Computed values

Crystal; System; Functional; Remark; Result
bare cubic TaN(100), distorted; "HfCl4 adsorbed on a full inhibitor layer of pyridine (bound by pyridine → C5H4N* + ½ H2; 5.2 per nm²), less one molecule per cell,, 1.54 nm² cell"; transition-state theory on optB88-vdW//r²SCAN+rVV10; "not checked against measurements; its electronic state is in doubt; the ideal slab's distortion is peculiar to this cell; with estimated vibrations"; "Arrhenius activation energy Ea,des for desorption of the intact molecule, T = 250 °C 1.84 eV; log10 of the rate constant for non-dissociative desorption in s⁻¹ at 150 °C -3.9; log10 of the rate constant for non-dissociative desorption in s⁻¹ at 250 °C 0.3; log10 of the rate constant for non-dissociative desorption in s⁻¹ at 350 °C 3.1"
(2×1)-O/W(110) with 1/2 ML of O at 3-fold sites; "HfCl4 adsorbed on a full inhibitor layer of (dimethylamino)trimethylsilane (bound by SiMe3(NMe2) → SiC3H9* + C2H6N*; 1.2 per nm²), 1.70 nm² supercell"; transition-state theory on rev-vdW-DF2//r²SCAN+rVV10; "not checked against measurements; with estimated vibrations"; "Arrhenius activation energy Ea,des for desorption of the intact molecule, T = 250 °C 1.28 eV; log10 of the rate constant for non-dissociative desorption in s⁻¹ at 150 °C 1.9; log10 of the rate constant for non-dissociative desorption in s⁻¹ at 250 °C 4.9; log10 of the rate constant for non-dissociative desorption in s⁻¹ at 350 °C 6.8"
HfO₂(1̄11) (monoclinic, hydroxylated, terminal OH 2.3/nm², bridging OH 2.3/nm²); Mo(CO)6 adsorbed, 1.31 nm² supercell; transition-state theory on rev-vdW-DF2//r²SCAN+rVV10; not checked against measurements; "Arrhenius activation energy Ea,des for desorption of the intact molecule, T = 250 °C 0.53 eV; log10 of the rate constant for non-dissociative desorption in s⁻¹ at 150 °C 11.3; log10 of the rate constant for non-dissociative desorption in s⁻¹ at 250 °C 12.5"
methyl-terminated amorphous SiO₂ with residual OH (2.8 Si-CH₃ and 1.4 OH per nm²), a model of SiOCH; Si(NCO)4 adsorbed, 1.45 nm² supercell; transition-state theory on optB88-vdW//r²SCAN+rVV10; "not checked against measurements; one patch of a glass that a learned potential made; the slab may have a lower form"; "Arrhenius activation energy Ea,des for desorption of the intact molecule, T = 250 °C 0.95 eV; log10 of the rate constant for non-dissociative desorption in s⁻¹ at 150 °C 8.2; log10 of the rate constant for non-dissociative desorption in s⁻¹ at 250 °C 10.3; log10 of the rate constant for non-dissociative desorption in s⁻¹ at 350 °C 11.8; log10 of the rate constant for non-dissociative desorption in s⁻¹ at 450 °C 12.8"
Si(100)-(2×1), with one NH2 and one H on each dimer, and every NH2 on the same side of the row; MoOCl4 adsorbed, 1.18 nm² cell; transition-state theory on r²SCAN+rVV10; "not checked against measurements; an electron probably moves on adsorption"; "Arrhenius activation energy Ea,des for desorption of the intact molecule, T = 250 °C 1.40 eV; log10 of the desorption prefactor of the molecularly adsorbed species in s⁻¹ at 250 °C 17.2; log10 of the rate constant for non-dissociative desorption in s⁻¹ at 150 °C 0.5; log10 of the rate constant for non-dissociative desorption in s⁻¹ at 250 °C 3.7; log10 of the rate constant for non-dissociative desorption in s⁻¹ at 350 °C 5.9; log10 of the rate constant for non-dissociative desorption in s⁻¹ at 450 °C 7.4"
disordered RuO₂ layer on Ru(0001), with 3.8 OH per nm² (a model of ruthenium's native oxide); "MoCl5 adsorbed on a full inhibitor layer of 3-hexyne (bound by hexyne → C6H10*; 0.6 per nm²), 1.57 nm² supercell"; transition-state theory on rev-vdW-DF2//r²SCAN+rVV10; "not checked against measurements; its electronic state is in doubt; one patch of a glass that a learned potential made; with estimated vibrations"; "Arrhenius activation energy Ea,des for desorption of the intact molecule, T = 400 °C 1.54 eV; log10 of the rate constant for non-dissociative desorption in s⁻¹ at 250 °C 4.1; log10 of the rate constant for non-dissociative desorption in s⁻¹ at 400 °C 7.5; log10 of the rate constant for non-dissociative desorption in s⁻¹ at 550 °C 9.6"
amorphous Al2O3 with 7.2 F per nm²; "tetrakis(dimethylamido)hafnium adsorbed on a full inhibitor layer of aniline (bound by aniline → aniline*; 0.9 per nm²), 1.11 nm² cell"; transition-state theory on r²SCAN+rVV10; "not checked against measurements; one patch of a glass that a learned potential made; the slab has a lower form; with estimated vibrations"; "Arrhenius activation energy Ea,des for desorption of the intact molecule, T = 250 °C 1.61 eV; log10 of the desorption prefactor of the molecularly adsorbed species in s⁻¹ at 250 °C 21.7; log10 of the rate constant for non-dissociative desorption in s⁻¹ at 150 °C 2.5; log10 of the rate constant for non-dissociative desorption in s⁻¹ at 250 °C 6.2; log10 of the rate constant for non-dissociative desorption in s⁻¹ at 350 °C 8.7"
hydroxylated monoclinic ZrO₂(1̄11) facet bearing 4.5 bridging OH groups per square nanometer; "MoCl5 adsorbed on a full inhibitor layer of butanal (bound by butanal + H* → C4H9O*; 3.0 per nm²), less one molecule per cell,, 1.33 nm² supercell"; transition-state theory on optB88-vdW//r²SCAN+rVV10; "not checked against measurements; with estimated vibrations"; "Arrhenius activation energy Ea,des for desorption of the intact molecule, T = 400 °C 1.51 eV; log10 of the rate constant for non-dissociative desorption in s⁻¹ at 250 °C 3.2; log10 of the rate constant for non-dissociative desorption in s⁻¹ at 400 °C 6.5; log10 of the rate constant for non-dissociative desorption in s⁻¹ at 550 °C 8.5"
clean Cu(111); "(1-ethyl-1,4-cyclohexadiene)(ethylbenzene)ruthenium adsorbed on a full inhibitor layer of 3-hexyne (bound by hexyne → C6H9* + ½ H2; 2.7 per nm²), less one molecule per cell,, 1.48 nm² supercell"; transition-state theory on optB88-vdW//r²SCAN+rVV10; "not checked against measurements; with estimated vibrations"; "Arrhenius activation energy Ea,des for desorption of the intact molecule, T = 250 °C 1.16 eV; log10 of the rate constant for non-dissociative desorption in s⁻¹ at 150 °C 5.2; log10 of the rate constant for non-dissociative desorption in s⁻¹ at 250 °C 7.9; log10 of the rate constant for non-dissociative desorption in s⁻¹ at 350 °C 9.7"
clean Ir(111); "tricarbonyl(trimethylenemethane)ruthenium adsorbed on a full inhibitor layer of (dimethylamino)trimethylsilane (bound by SiMe3(NMe2) → SiC5H14N* + ½ H2; 1.9 per nm²), less one molecule per cell,, 1.59 nm² supercell"; transition-state theory on rev-vdW-DF2//r²SCAN+rVV10; "not checked against measurements; with estimated vibrations"; "Arrhenius activation energy Ea,des for desorption of the intact molecule, T = 250 °C 0.97 eV; log10 of the rate constant for non-dissociative desorption in s⁻¹ at 150 °C 7.3; log10 of the rate constant for non-dissociative desorption in s⁻¹ at 250 °C 9.5; log10 of the rate constant for non-dissociative desorption in s⁻¹ at 350 °C 11.0"
clean Pt(111); bis(acetylacetonato)dioxomolybdenum adsorbed, 1.67 nm² supercell; transition-state theory on r²SCAN+rVV10; -; "Arrhenius activation energy Ea,des for desorption of the intact molecule, T = 250 °C 2.66 eV; log10 of the desorption prefactor of the molecularly adsorbed species in s⁻¹ at 250 °C 23.8; log10 of the rate constant for non-dissociative desorption in s⁻¹ at 150 °C -7.9; log10 of the rate constant for non-dissociative desorption in s⁻¹ at 250 °C -1.8; log10 of the rate constant for non-dissociative desorption in s⁻¹ at 350 °C 2.3; log10 of the rate constant for non-dissociative desorption in s⁻¹ at 450 °C 5.2"
bare TiN(100) slab; "RuO4 adsorbed on a full inhibitor layer of octylphosphonic acid (bound by OctPO3H2 → PC8H18O3* + ½ H2; 5.0 per nm²), less one molecule per cell,, 1.78 nm² supercell"; transition-state theory on optB88-vdW//r²SCAN+rVV10; "not checked against measurements; its electronic state is in doubt; with estimated vibrations"; "Arrhenius activation energy Ea,des for desorption of the intact molecule, T = 250 °C 4.42 eV; log10 of the rate constant for non-dissociative desorption in s⁻¹ at 150 °C -34.9; log10 of the rate constant for non-dissociative desorption in s⁻¹ at 250 °C -24.8; log10 of the rate constant for non-dissociative desorption in s⁻¹ at 350 °C -18.0"